## rhombohedral Sn3TeSe5 (space group R3, no. 146), (0001)-plane biaxial strain: +1.5%, cell clamped out of plane
r²SCAN+rVV10+SOC results
computed smallest direct gap: 0.711 eV

## K2SF4Cl2 (space group I4/m)
HSE03 results
computed smallest direct gap: 2.781 eV